DFT results

crystal	space group	system	theory	result
Nb9Ir	C2/m	-	GGA-PBEsol	density 10.04 g cm⁻³; mean NN distance 2.774 angstrom; cell length a 13.74 angstrom; lattice parameter b 4.573 angstrom; lattice parameter c 5.628 angstrom; lattice parameter β (conventional cell) 105.9 °
MnAg3Se4	I-42m	spins alternating (101) planes	GGA-PBEsol	density 6.071 g cm⁻³; mean NN distance 2.377 angstrom